HfZr2GeO8 (Pm) by PBE+U → calculated VBM–CBM gap 3.93 eV
Ru4GeSn (No. 174) by PET-OMat-S (machine-learned potential) (remark: without LO-TO splitting) → highest optical phonon frequency at Γ 329 cm⁻¹